DFT results

r2SCAN meta-GGA gives ScGaN2 [Cm] (on the lattice of ScAlN2) a directionally averaged hole effective mass (harmonic mean) of 0.384 m_0.